DFT results

- N diffusion along the Σ11 (332)[1-10] symmetric tilt grain boundary in bcc Mo: RPBE (remark: the same calculation in r2SCAN missed its lab check) ΔE_seg (reference: most stable solute site in bulk Mo, negative = segregation favored) -2.11 eV